Calculated properties

crystal & space group & case & theory & remark & result & measured \\
\hline
BaC$_{2}$ & C2/c & (010) surface, 9.4 Å film & HSEsol & - & calculated smallest direct gap 3.124 eV & - \\
Hf$_{2}$MnPd$_{9}$ & P4/mmm & neutral Mn-on-Hf antisite, 24-atom cell & DFT (LDA) & - & density of states within about 0.4 eV of the Fermi level 0.693 states/eV per atom; spin polarisation near the Fermi level 17.28 %; net spin moment of the cell 12.15 μB; largest spin moment on one atom 3.753 μB & - \\
YCuOSe & P4/nmm & (100) surface, 7.7 Å film & hybrid DFT (HSE06) & - & ionization potential 4.15 eV & - \\
CaRh2Al2 & P4/nmm & (100) surface, 4.3 Å film & DFT (LDA) & - & density of states within about 0.2 eV of the Fermi level 0.621 states/eV per atom & - \\
MgTiIrRh & F$\bar{4}$3m & neutral Rh-on-Mg antisite, 32-atom cell & hybrid DFT (HSE06) & - & density of states within about 0.4 eV of the Fermi level 0.321 states/eV per atom & - \\
TaC & I4/mmm & P at the C position, under -1.6% of biaxial strain in the (001) plane, 1 in 16 & DFT-PBEsol & doubtful & substitution energy 2.60 eV & - \\
Hf$_{2}$Ta$_{3}$VC$_{6}$ & P3m1 & neutral C vacancy (site 2 of 6), 48-atom cell & DFT (LDA) & - & density of states within about 0.4 eV of the Fermi level 0.315 states/eV per atom & - \\
Gd$_{4}$PdGa$_{12}$ & Im$\bar{3}$m & Sn at the Ga position (9-fold site), 1 in 24 & DFT (r2SCAN) & doubtful & spin polarisation near the Fermi level -6.46 %; net spin moment of the cell 56.13 μB & - \\
Mg$_{3}$Cd$_{3}$Zn$_{2}$S$_{8}$ & P$\bar{4}$ & neutral Zn self-interstitial, 32-atom cell, from the pure elements & MACE-MPA-0 (machine-learned potential) & - & defect formation energy 2.35 eV & - \\
ordered Cd$_{0.2}$Hg$_{0.8}$S & Cm & (010) surface, 8.3 Å film & HSEsol & - & ionization potential 6.20 eV & - \\
Rb$_{2}$PdBr$_{4}$Cl$_{2}$ & I4/mmm & (101) surface, 11.8 Å film & hybrid DFT (HSE06) & - & calculated smallest direct gap 1.966 eV & - \\
4H-Ag & - & substitutional Ga (site 2 of 2), 2.78% Ga & hybrid DFT (HSE06) & - & density of states within about 0.4 eV of the Fermi level 0.262 states/eV per atom & - \\
MnFe$_{6}$Pt$_{3}$Ni$_{4}$ & P4mm & Co at the Fe position (site 4 of 6), 8.33% Co & DFT (r2SCAN) & - & density of states within about 0.4 eV of the Fermi level 0.641 states/eV per atom; spin polarisation near the Fermi level -55.57 %; net spin moment of the cell 50.99 μB; largest spin moment on one atom 3.705 μB & - \\
Ca2PdAu3In2 & P3m1 & - & HSE12s & - & density of states within about 0.4 eV of the Fermi level 0.380 states/eV per atom & - \\
Sc$_{2}$S$_{3}$ & Fddd & Sn at the Sc position (site 2 of 2), 1 in 16 & hybrid DFT (HSE06) & - & calculated widest gap near the Fermi level 0.936 eV; calculated gap between filled and empty levels 0.000 eV & undoped Sc2S3 (Fddd): band gap 2.8 eV \\
Co4ZrNbGe4 & Cmmm & - & hybrid DFT (HSE06) & - & bulk modulus 192 GPa & - \\
BaRh$_{2}$Sb & R$\bar{3}$m & - & BEEF-vdW & - & density of states within about 0.4 eV of the Fermi level 0.514 states/eV per atom & - \\
D03 Mg$_{3}$Y & Fm$\bar{3}$m & neutral Mg vacancy (next to 8 Mg), 32-atom cell, Y-rich & mBEEF & doubtful & defect formation energy 1.61 eV & - \\
La2Pd3RuGe4 & P-4m2 & - & r2SCAN+SOC & - & density of states within about 0.4 eV of the Fermi level 0.464 states/eV per atom & - \\
MgC$_{2}$ & P4$_{2}$/mnm & (110) surface, 8.3 Å film & DFT (r2SCAN) & - & ionization potential 6.53 eV & - \\
BaCaAg$_{2}$Zn$_{2}$ & C2/m & Mg at the Ca position, 1 in 4 & vdW-DF3-opt2 & - & density of states within about 0.4 eV of the Fermi level 0.594 states/eV per atom & - \\
V$_{3}$CoNi$_{2}$ & P4/mmm & (110) surface, 7.1 Å film & hybrid DFT (HSE06) & - & calculated band gap 0.00 eV & - \\
PaO$_{2}$ & Fm$\bar{3}$m & (110) surface, 3.8 Å film & DFT-PBEsol & - & density of states within about 0.2 eV of the Fermi level 1.589 states/eV per atom & - \\
GaAl$_{2}$PSb$_{2}$ & Cm & (010) surface, 6.3 Å film & DFT (r2SCAN) & - & ionization potential 5.28 eV & - \\